{"formula": "bare Mo(110) surface", "case": "band of the Mo-C stretch of C bonded to three Mo, O and W (the lower in wavenumber of 2 such; one mode per cell) at the reacting site after the step W(CO)6 → W(CO)5* + CO*, 1.1 nm² cell", "xc": "rev-vdW-DF2", "remark": "such values missed their lab check in r2SCAN+rVV10; the product may have lower forms", "harmonic wavenumber [cm-1]": 335}
{"formula": "amorphous In-Ga mixed oxide with a molar In-to-Ga ratio of 1:1", "case": "O atom (bonded to 1 In and 2 Ga at 1.83 to 2.17 Å), defect-free, quenched sample 6", "xc": "r²SCAN", "remark": "such values missed their lab check; a learned potential made the glass", "quadrupole coupling C_Q of ¹⁷O [MHz]": 3.71, "field-gradient asymmetry η": 0.52}
{"formula": "amorphous In-Ga-Zn-O (In:Ga:Zn = 3:2:1)", "case": "H atom (of a hydroxyl; nearest O at 0.973 and 2.23 Å; its O has Ga at 1.93 Å (which has 4 O), In at 2.33 Å (6 O), In at 2.60 Å (6 O)) at interstitial H (charge +1; as a hydroxyl; nearest metals Ga at 2.4 Å, Zn at 2.7 Å, In at 2.7 Å, Ga at 2.8 Å and In at 3.2 Å)", "xc": "LAK on r2SCAN geometries", "remark": "such values missed their lab check, which had only other elements; a learned potential made the glass", "quadrupole coupling C_Q of ²H [MHz]": 0.278, "field-gradient asymmetry η": 0.04}
{"formula": "amorphous In-Ga-Zn-O (In:Ga:Zn = 3:1:2)", "case": "O atom (bonded to 3 In and 1 Ga; 2.97 Å from the defect) at an O vacancy with one H 4.4 Å away (charge -1; as H on metal; the missing O was bonded to 3 In; the metals nearest to the vacant site are In at 1.5 Å, In at 2.2 Å, Ga at 2.5 Å, In at 2.7 Å and In at 3.5 Å)", "xc": "r²SCAN", "remark": "not checked against measurements; a learned potential made the glass; it may ionize in a larger cell; metals trap two of the electrons, and in HSE06 such forms are almost never as stable as charge +1; includes a lasting rearrangement of the glass; without the cell's charged background, about 0.2 eV higher per unit of positive charge; with the core hole its sign may differ", "initial-state O 1s binding-energy shift (relative to its element's mean in the defect-free film) [eV]": 0.31, "initial-state O 1s binding-energy shift (relative to the same atom without the defect) [eV]": -0.14}
{"formula": "amorphous In-Ga mixed oxide with a molar In-to-Ga ratio of 2:1", "case": "O atom (bonded to 2 In and 1 Ga; 3.19 Å from the defect) at an O vacancy holding two H (charge +2; as one H on metal and a hydroxyl; the missing O was bonded to 2 In and 2 Ga; nearest metals Ga at 1.9 Å, In at 2.2 Å, In at 2.3 Å, Ga at 3.3 Å and Ga at 3.5 Å)", "xc": "LAK on r2SCAN geometries", "remark": "such values missed their lab check; a learned potential made the glass", "quadrupole coupling C_Q of ¹⁷O [MHz]": 3.56}
{"formula": "amorphous In-Ga mixed oxide with a molar In-to-Ga ratio of 1:5", "case": "Ga atom (bonded to 4 O; 2.79 Å from the defect) at interstitial H (charge +1; as a hydroxyl; nearest metals Ga at 2.2 Å, Ga at 2.5 Å, In at 2.6 Å, Ga at 2.8 Å and Ga at 3.0 Å)", "xc": "HSE06 on r2SCAN geometries", "remark": "such values missed their lab check; a learned potential made the glass; the sign means little, as η is near 1", "quadrupole coupling C_Q of ⁷¹Ga [MHz]": 13.3}
{"formula": "Ge (germanium)", "case": "C-vacancy complex (C_Ge–V_Ge), at the measured lattice, charge -2, spin 1, about Cs symmetry, nucleus: Ge with 4 Ge at 2.44 to 2.48 Å, 3.55 Å from the atom with the most spin", "xc": "r2SCAN on HSE06 geometries", "remark": "the isotropic part lacks core polarization", "isotropic ⁷³Ge hyperfine coupling a [MHz]": -6.36, "axial ⁷³Ge hyperfine coupling b (A∥ = a + 2b) [MHz]": -1.29}
{"formula": "amorphous In-Ga-Zn oxide (In:Ga:Zn = 1:4:1)", "case": "O atom (bonded to 3 Ga; 3.56 Å from the defect) at interstitial H (charge -1; as a hydroxyl; nearest metals Ga at 2.3 Å, Ga at 2.5 Å, Ga at 2.5 Å, Ga at 2.6 Å and Ga at 2.7 Å)", "xc": "HSE06 on r2SCAN geometries", "remark": "such values missed their lab check; a learned potential made the glass; it may ionize in a larger cell; metals trap two of the electrons, and in HSE06 such forms are almost never as stable as charge +1", "quadrupole coupling C_Q of ¹⁷O [MHz]": 6.09}
{"formula": "SiMe3(NHSiMe3) adsorbed on bare rutile SnO2(110)", "case": "coverage 0.78 per nm², intact", "xc": "r2SCAN+rVV10", "remark": "at best metastable, as a reacted form is lower in r2SCAN+rVV10", "deformation energy of the surface [eV]": 0.47, "deformation energy of the adsorbate [eV]": 0.92, "interaction energy of the deformed adsorbate and surface [eV]": -3.64, "nonlocal dispersion term of the adsorption energy [eV]": -0.85}
{"formula": "the reaction RuH2(PF3)4* → RuH2(PF3)3* + PF3* on Ru(0001) precovered with 7.5 O per nm²", "case": "1.59 nm² cell", "xc": "optB88-vdW//rev-vdW-DF2", "remark": "the same calculation in rev-vdW-DF2 missed its lab check on clean surfaces' barriers; an earlier saddle may be higher; further bonds break past the saddle", "energy of the transition state relative to the gas-phase reactant [eV]": -0.94}
{"formula": "the reaction Al(CH3CH(CH2)CH3)F* → AlF* + CH3CH(CH2)CH3* on Al-terminated NiAl(100)", "xc": "rev-vdW-DF2", "remark": "the saddle has no imaginary mode on a rigid slab; the barrier may be too low, as DFT didn't follow the whole path", "Al-C distance in the transition state (breaking bond) [Å]": 2.76, "net Bader charge on the adsorbate in the transition state [e]": -0.88, "zero-point correction to the forward barrier [eV]": -0.05}
{"formula": "C", "sg": "Fd-3m", "case": "W on C's site, charge -1, spin 1/2, about D2d symmetry, nucleus: C with 4 C at 1.50 to 1.56 Å, 2.6 Å from the atom with the most spin, mean of 8 alike", "xc": "r2SCAN on HSE06 geometries", "remark": "in a test radical the isotropic part was over 25% off the all-electron value", "isotropic ¹³C hyperfine coupling a [MHz]": 11.4, "axial ¹³C hyperfine coupling b (A∥ = a + 2b) [MHz]": 1.35}
{"formula": "O vacancy near the interface of orthorhombic Hf₀.₅Zr₀.₅O₂(100) on amorphous Al₂O₃", "case": "1.3 Å into the amorphous Al2O3 from interface 1, total charge 0, reaction: the O vacancy + H2 → 2 H on its cations", "xc": "HSE", "remark": "one path at one site in one model; not checked against measurements", "energy of the transition state relative to the neutral site alone and H2 in the gas [eV]": 1.66, "energy of the final state relative to the neutral site alone and H2 in the gas [eV]": -0.50}
{"formula": "an O vacancy near the interface of nitrided SiO2 on Si(110)", "case": "3.4 Å into the amorphous SiO2 from interface 1, at a site bonded to 2 Si", "xc": "HISS", "remark": "one site in one model; the same calculation in HSE06 missed its lab check", "effective correlation energy U (charge +1) [eV]": -1.48}
{"formula": "short-circuited Ru(0001)/HfO₂(111)/Ru(0001) capacitor with a polar Pca2_1 film", "case": "6 cation planes thick, hcp Ru strained to fit the film, abrupt single-domain model, polarization counted from cubic fluorite, with 1 O added for each outermost cation at its top interface", "xc": "r2SCAN+rVV10", "remark": "not checked against measurements; such voltages were far off in lab checks, mostly with the wrong sign", "built-in voltage (top electron barrier minus bottom, at zero displacement field) [V]": 0.75}
{"formula": "Lu-substituted polar orthorhombic Hf₀.₅Zr₀.₅O₂ with Lu on 6.25% of cation sites and 1.56% of the O sites vacant to compensate it", "case": "(001) film at 0% biaxial strain, one quasi-random Hf15Zr15Lu2O63 cell, uniform polarization reversal with oxygen crossing the cation planes, through Pbcm", "xc": "HSE06 on r2SCAN+rVV10 geometries", "remark": "not checked against measurements", "switching barrier [meV per formula unit]": 184.0}
{"formula": "isolated Mg adatom at a close-packed step edge of Rh(100)", "xc": "transition-state theory on RPBE with PBEsol's prefactor", "remark": "the same calculation in r2SCAN+rVV10 missed its lab check on barriers", "rate per path of hopping along the step's foot (25 °C) [s⁻¹]": 1.2e+07, "rate per path of hopping along the step's foot (100 °C) [s⁻¹]": 1.6e+08, "rate per path of hopping along the step's foot (250 °C) [s⁻¹]": 3.1e+09, "rate per path of hopping along the step's foot (400 °C) [s⁻¹]": 1.6e+10}
{"formula": "CH₂CHC on Ir(100)", "xc": "rev-vdW-DF2", "remark": "this method missed its lab check", "formation energy (against CH4(g) and H2(g)) [eV]": 2.14}
{"formula": "amorphous GeSe2", "case": "one triplet O2 molecule", "xc": "transition-state theory on r2SCAN+rVV10", "remark": "not checked against measurements; a learned potential made the glass; the search can miss sites where the gas takes an electron or reacts; uncertain by an order of magnitude or more; a real film may be far more permeable; in some cells the top is approximate, as no saddle converged", "log10 of the permeability in mol/(m s Pa) (dilute gas, 25 °C, median over 5 cells)": -22.0, "log10 of the permeability in mol/(m s Pa) (dilute gas, 200 °C, median over 5 cells)": -19.2, "log10 of the permeability in mol/(m s Pa) (dilute gas, 400 °C, median over 5 cells)": -17.8}
{"formula": "MgO (magnesium monoxide)", "case": "Fe replacing Mg (Fe_Mg), charge -1, spin 3/2, about D2h symmetry, nucleus: Mg with 6 O at 2.01 to 2.11 Å, 4.23 Å from the atom with the most spin, mean of 2 alike", "xc": "HSE", "quadrupole coupling eQVzz/h of ²⁵Mg [MHz]": -4.77, "field-gradient asymmetry η": 0.04, "net spin on the atom (in its Voronoi cell) [electrons]": 0.003, "net s spin on the atom (in its PAW sphere) [electrons]": 0.001, "net p spin on the atom (in its PAW sphere) [electrons]": 0.001}
{"formula": "gas-phase reaction Hf(CH3O)(MeCp)2(CH3) + Si(O)(OSiH3)2 → Hf(OSi(OSiH3)2(cyclo[C(CH3)CHCHCHCH]))(CH3O)(MeCp)(CH3)", "case": "second reactant: a molecular model of a silanone, which is an Si=O; surface modeled: silica", "xc": "ωB97X-D3(BJ)", "Hf-C distance (broken bond, in the product) [Å]": 3.56, "Hf-C Mayer bond order (broken bond, in the product)": 0.09, "Hf-O distance (new bond in the product) [Å]": 1.98, "Hf-O Mayer bond order (new bond in the product)": 0.87, "Si-C distance (new bond in the product) [Å]": 1.89, "Si-C Mayer bond order (new bond in the product)": 0.92}
{"formula": "fluorinated wurtzite ZnO(10-10), with 11.9 F per nm²", "case": "ligand transfer F* + SnCl2 → Cl* + SnFCl, which hands Cl to a top Zn atom (originally bonded to 4 F and 1 O), 1.34 nm² cell", "xc": "RPBE//r2SCAN+rVV10", "remark": "not checked against measurements; the surface is metastable, as it has a lower form", "adsorption energy before reaction (negative if bound) [eV]": 0.09, "reaction energy (from the separated reactants to the separated products) [eV]": -0.14, "reaction energy (from the separated reactants to the adsorbed products, before desorption) [eV]": -0.35, "desorption energy of the gaseous product [eV]": 0.21}
{"formula": "first transition state in the aqueous cleavage of the Ge-Ge bond of Ge(GeH3)(OH)2-GeH3 (a cluster model of germanium) by HF", "case": "1 further explicit water, etchant at 1 mol/L, direct path with no adduct; at this point: Ge-F forms, Ge-Ge breaks and H transfer", "xc": "B3LYP-D4/C-PCM", "Ge-Ge distance (bond to the leaving group) [Å]": 3.181, "magnitude of the imaginary frequency [cm-1]": 90, "Ge-F distance (forming bond) [Å]": 1.865, "angle between the forming bond and the bond to the leaving group [degrees]": 81}
{"formula": "clean β-Si₃N₄(0001) surface", "case": "surface Si atom (bonded to 3 N, and to Ru of the adsorbate; 0.2 Å below the adsorbate-free surface's top heavy atom) beside intact adsorbed RuCp2, coverage 0.67 per nm²", "xc": "PBEsol ΔSCF on r2SCAN+rVV10 geometries", "remark": "its lab check passed, but had no case like this; the surface is metastable, as it has a lower form; partly dissociated, with a bond stretched by over 18%", "core-level Si 2p3/2 binding energy (from the vacuum level of the adsorbate-free surface, calibrated to one measured line) [eV]": 106.36, "core-level Si 2p3/2 binding-energy shift (relative to the substrate's own line) [eV]": -0.36}
{"formula": "Si-doped Zn₂SnO₄ (P₄₁₂₂) with 3.12% of the Zn sites substituted (7.7×10²⁰ cm⁻³)", "case": "periodic array of neutral dopants, site beside 4 O, at the undoped r2SCAN lattice, site symmetry 2, no spin-orbit coupling", "xc": "TASK on r2SCAN geometries", "remark": "not checked against measurements; another form is close in energy, and other methods may prefer it", "Fermi level above the conduction band edge (undoped host with as many electrons in rigid bands) [eV]": 1.286, "density of states at the Fermi level (undoped host with as many electrons in rigid bands) [per eV per cm³]": 2.3e+21}
{"formula": "an intermediate of the gas-phase ligand exchange Rh(MeCp)(chd) + Al(CH3)3 → Rh(CH3)(chd) + Al(MeCp)(CH3)2", "case": "singlet, with both the old and the new bonds; chd: 1,3-cyclohexadiene", "xc": "r2SCAN-D4//ωB97X-D3(BJ)", "remark": "not checked against measurements", "enthalpy at 298 K relative to the separated reactants [kJ/mol]": 17.1}
{"formula": "short-circuited Cr(110)/ZrO₂(001)/Cr(110) capacitor with a polar Pca2_1 film", "case": "8 cation planes thick, bcc Cr strained to fit the film, abrupt single-domain model, polarization counted from cubic fluorite", "xc": "RPBE on r2SCAN+rVV10 geometries", "remark": "not checked against measurements", "out-of-plane electric field in the film (negative if it opposes the polarization) [MV/cm]": -0.8}
{"formula": "amorphous In-Ga-Zn oxide (In:Ga:Zn = 1:1:4)", "case": "O atom (bonded to 1 In, 1 Ga and 2 Zn; 3.65 Å from the defect) at an O vacancy holding two H (charge +2; as one H on metal and a hydroxyl; the missing O was bonded to 2 In and 2 Zn; nearest metals In at 1.9 Å, Zn at 2.1 Å, Zn at 2.2 Å, Ga at 3.1 Å and In at 3.2 Å)", "xc": "HSE06 on r2SCAN geometries", "remark": "such values missed their lab check; a learned potential made the glass", "quadrupole coupling C_Q of ¹⁷O [MHz]": 2.20}
{"formula": "diffusion of the Si self-interstitial along the coincidence interface of Pnma NiSi(010) with Ta-terminated WC-type TaN(0001)", "case": "matched at 5:19 surface cells, rotated by 7.4°, TaN strained by 3.5% and -3%", "xc": "GGA-PBEsol", "remark": "the same calculation in r2SCAN missed its lab check; an idealized interface; may depend on the cell's width; the defect's lowest form includes an antisite, and might come apart", "segregation energy from the same defect in bulk NiSi (negative if bound) [eV]": -2.62}
{"formula": "ligand-exchange pathway from Al(C₂H₅)(CH₃)₂ + Zn(C₂H₅)₂ to Al(C₂H₅)₂(CH₃) + Zn(C₂H₅)(CH₃) in the gas phase", "xc": "CCSD(T)//ωB97X-D3(BJ)", "remark": "not checked against measurements", "reaction enthalpy at 298 K [kJ/mol]": -0.7}
{"formula": "ZrB₂ (zirconium boride)", "sg": "P6/mmm", "case": "vacancy-mediated vanadium diffusion, on Zr's site, paired with a vacancy of Zr", "xc": "r²SCAN", "Bader charge of V (in the lowest state) [e]": 1.24, "magnetic moment of V (in the lowest state) [μB]": 0, "relaxation volume (in the lowest state) [Å³]": -10.6, "shortest V-B distance (in the lowest state) [Å]": 2.49, "shortest V-Zr distance (in the lowest state) [Å]": 3.14}
{"formula": "Si (elemental silicon)", "sg": "P6₃/mmc", "case": "(0001) surface plane, hexagonal-diamond structure, 19.0 Å slab, cut between atomic planes 2.37 Å apart, reconstructed in a cell of 3.83 × 6.63 Å", "xc": "r²SCAN", "remark": "may depend on the slab's thickness; may be a surface state", "depth of the highest filled level below the vacuum level [eV]": 4.95}